monoclinic Sr2Sb2O2Te3 (No. 12) by r²SCAN+rVV10 => VB1–VB2 splitting 1.39 eV
CuNiPdSe4 (Imma) by r2SCAN => μ_Ni 0.84 μ_B, μ_Pd 0.04 μ_B
monoclinic Rb2K2RuO4 (No. 12) by r²SCAN shifted to the HSE06 gap => long-wavelength refractive index 1.90, electronic part of the relative permittivity (ε_el) 3.62, refractive index at 589 nm 2.07, birefringence in the long-wavelength limit 0.304, birefringence at 589 nm 0.427, direct absorption edge (α = 1 μm⁻¹) 2.13 eV
LaScP (I4/mmm) by r2SCAN => magnetic moment 0.0 μB/atom
Tl3Pu3HfS8 (R-3m) by r²SCAN+rVV10 shifted to the HSE06 gap => long-wavelength refractive index 2.58, electronic part of the relative permittivity (ε_el) 6.64, refractive index at 589 nm 3.06, birefringence in the long-wavelength limit 0.182, birefringence at 589 nm 0.636, direct absorption edge (α = 1 μm⁻¹) 2.05 eV
Zr4ZnSn (P4/mcc) by r2SCAN => orbital-resolved DOS at E_F for Zr 4d (eV⁻¹ per Zr atom) 1.19, orbital-resolved DOS at E_F for Zn 3d (eV⁻¹ per Zn atom) 0.031, orbital-resolved DOS at E_F for Sn 5s (eV⁻¹ per Sn atom) 0.018, orbital-resolved DOS at E_F for Sn 5p (eV⁻¹ per Sn atom) 0.16
orthorhombic BaCaBiSbO6 (No. 16) by r2SCAN => band gap pressure coefficient 7.6 meV/GPa, computed ∂E_g/∂(ln V) -0.98 eV, computed dE_g^dir/d ln V -1.99 eV, hydrostatic bulk modulus 130 GPa
orthorhombic Nb2CrSi6 (No. 21) by r2SCAN => stiffness coefficient c44 142 GPa, stiffness coefficient c55 143 GPa, stiffness coefficient c66 159 GPa
thortveitite-type Mn2P2O7 (No. 12) by r²SCAN+U => splitting between the top valence band and the next same-spin band 0.00 eV
tetragonal Ti4NiAu (No. 123) by r2SCAN => Ni spin moment magnitude (with SOC) 0.27 μ_B
tetragonal SrSnSb2 (No. 140) by r²SCAN+rVV10 => worst-axis resistivity scaling figure of merit ρ_0 × λ 100 ×10⁻¹⁶ Ω m²
monoclinic Mg(VO)2(PO4)2 (No. 5) by HSE06 => magnitude of the largest V magnetic moment within atomic spheres 0.70 μ_B
tetragonal Ag2CoCl4 (No. 121) by r²SCAN+U+rVV10 => spontaneous magnetization 0.21 T
rhombohedral Ba2Pd6InAs (No. 166) by r2SCAN => n(In 5p) per atom summed over filled states 2.3, In 5p-band center vs. E_F (occupied states) -2.30 eV, n(As 4s) per atom summed over filled states 1.5, As 4s-band center vs. E_F (occupied states) -11.92 eV, n(As 4p) per atom summed over filled states 3.8, As 4p-band center vs. E_F (occupied states) -3.66 eV
Ba3In2As4 (Pnnm) by r²SCAN+rVV10 => band gap pressure coefficient 27.5 meV/GPa, computed ∂E_g/∂(ln V) -1.01 eV, computed dE_g^dir/d ln V -1.01 eV, hydrostatic bulk modulus 36.8 GPa
orthorhombic ZrSe2Cl12 (No. 43) by r²SCAN + SOC => valence-band spin splitting 0.00 meV, spin-orbit-induced spin splitting in the conduction band 22 meV, linear spin-splitting coefficient of the conduction band 0.12 eV Å
Ca2ZnGa7 (P-4m2) by r2SCAN => E_form -0.4 eV/atom
BaCu3Ti4O12 (Im-3) by r²SCAN+U => max. atomic-sphere spin moment m_s 0.70 μ_B
tetragonal CaYAg2 (No. 123) by r2SCAN => average volume of calcium atoms by Bader partitioning 15.5 Å^3, average volume of yttrium atoms by Bader partitioning 17.0 Å^3, average volume of silver atoms by Bader partitioning 32.8 Å^3
Sc3Ir3Ge2B (P-62m) by r2SCAN => bandgap calculated with spin–orbit coupling (SOC) 0.00 eV
monoclinic ordered Na0.5Li0.5AcTe2 (No. 10) by r²SCAN+rVV10 => V/N 35 Å^3/atom
monoclinic CoPd3Ge4 (No. 6) by r2SCAN => n(Pd 4d) per atom summed over filled states 9.2, Pd 4d-band center vs. E_F (occupied states) -4.04 eV, n(Co 3d) per atom summed over filled states 8.0, Co 3d-band center vs. E_F (occupied states) -2.05 eV, n(Ge 4s) per atom summed over filled states 1.5, Ge 4s-band center vs. E_F (occupied states) -8.99 eV
cubic TiFeIrIn (No. 216) by r2SCAN => first-neighbor distance r(Fe–In) 2.71 Å, first-neighbor distance r(Ir–In) 2.71 Å, first-neighbor distance r(Ti–Fe) 2.71 Å
monoclinic KTlCoCl4 (No. 11) by HSE06 => computed direct band gap 4.29 eV, bandgap calculated with spin–orbit coupling (SOC) 4.25 eV